First-principles data

## m-hafnium dioxide, Lu substituting for Hf (Lu_Hf), net spin 2 μB at charge +1 and 1 μB at charge 0
HSE06 results
remark: the same atoms are lower as another defect; from an extrapolated curve; such values missed their lab check
structural relaxation energy of the q = +1 state from the atomic positions of the q = 0 state: 0.93 eV
S (q = +1, from the q = 0 geometry): 29